First-principles data

Formula  Symmetry  System  Method  Remark  Result
Sn2GeSiO8  Cmmm, no. 65  neutral Sn vacancy (VSn), 24 atoms per supercell  PBEsol  doubtful: the moment doesn't fit the electron count, so bands are partly filled on this k-mesh  cell spin magnetic moment 2.146 μ_B; maximum spin magnetic moment on a single atom 0.624 μ_B
TiVO3  R3c, no. 161  Pb-on-vanadium substitution (Pb_V), dopant: Pb, 25%  rSCAN  not the ground state  cell spin magnetic moment 9 μ_B; maximum spin magnetic moment on a single atom 2.384 μ_B
Mg2Ga3AlO8  Cm, no. 8  neutral Ga vacancy (VGa) (4-fold site), 28 atoms per supercell  PBE  -  cell spin magnetic moment 3 μ_B; maximum spin magnetic moment on a single atom 0.477 μ_B
HfTiO4  Pmc21  N substituting for O (next to 2 Ti), 12.5% N  LDA  -  cell spin magnetic moment 1 μ_B; maximum spin magnetic moment on a single atom 0.269 μ_B
ordered Mg0.6Zn0.4O  R-3m, no. 166  neutral Zn vacancy (VZn), 40 atoms per supercell  PBE  -  cell spin magnetic moment 1.987 μ_B; maximum spin magnetic moment on a single atom 0.236 μ_B
CdZnSeTe  P3m1  Bi substituting for Cd (next to 4 Te), 1 in 8  BLYP  doubtful: the moment doesn't fit the electron count, so bands are partly filled on this k-mesh  cell spin magnetic moment 0.676 μ_B; maximum spin magnetic moment on a single atom 0.171 μ_B
Ga3AlP3As  R3m  neutral Al vacancy, 32-atom cell  PBE  doubtful  cell spin magnetic moment 0.969 μ_B
ordered MoS0.5Se1.5  P3m1, no. 156  neutral Mo vacancy (VMo) (next to 3 S and 3 Se), 24 atoms per supercell  optB86b-vdW  -  cell spin magnetic moment 0.009 μ_B; maximum spin magnetic moment on a single atom 0.002 μ_B
half-Heusler GdPtBi  -  neutral interstitial Bi (Bi_i), 24 atoms per supercell  PBE  doubtful  cell spin magnetic moment 55.7 μ_B; maximum spin magnetic moment on a single atom 6.917 μ_B
Sc2O2S  P63/mmc  Ti substituting for Sc, 8.33% Ti  PBEsol  doubtful: the moment doesn't fit the electron count, so bands are partly filled on this k-mesh  cell spin magnetic moment 0.877 μ_B; maximum spin magnetic moment on a single atom 0.641 μ_B
W2Mo2S3Se5  P3m1, no. 156  Sc-on-W substitution (ScW) (next to 6 Se), 1 in every 6 substituted  PBE+D3(BJ)  doubtful  cell spin magnetic moment 0.318 μ_B; maximum spin magnetic moment on a single atom 0.061 μ_B
SnPtS3Se  P3m1, no. 156  As-on-Se substitution (AsSe), biaxially strained by -0.8% in the ordered crystal's own (0001) plane, 1 out of 4  LDA  doubtful: the moment doesn't fit the electron count, so bands are partly filled on this k-mesh  cell spin magnetic moment 0.777 μ_B; maximum spin magnetic moment on a single atom 0.144 μ_B
SnSi2Ge3  P3m1, no. 156  Al-on-Sn substitution (AlSn) (site 1 of 2), 1 in every 8 substituted  r2SCAN  doubtful: the moment doesn't fit the electron count, so bands are partly filled on this k-mesh  cell spin magnetic moment 0.603 μ_B; maximum spin magnetic moment on a single atom 0.027 μ_B
YIn2Ga9N12  P1, no. 1  neutral Ga vacancy (VGa) (site 4 of 9), 24 atoms per supercell  PBEsol  -  cell spin magnetic moment 3.001 μ_B; maximum spin magnetic moment on a single atom 0.484 μ_B
Li2TaNbO6  R3, no. 146  neutral Li vacancy (VLi) (site 1 of 2), 40 atoms per supercell  AM05  -  cell spin magnetic moment 0.999 μ_B; maximum spin magnetic moment on a single atom 0.109 μ_B
half-Heusler ScNiSb  F-43m, no. 216  neutral Sc-on-Ni antisite (ScNi), 24 atoms per supercell  PBEsol  doubtful  cell spin magnetic moment 0.371 μ_B; maximum spin magnetic moment on a single atom 0.050 μ_B